Simulation summary

Crystal & Case & Theory & Integrated spin magnetization in the atom's Voronoi volume [electrons] \\
\hline
c-Si & interstitial C, charge +1, spin 1/2, about C2v symmetry, nucleus: Si with 4 Si at 2.34 to 2.36 Å, 5.32 Å from the atom with the most spin, mean of 4 alike & r²SCAN on HSE06 geometries & 0.011 \\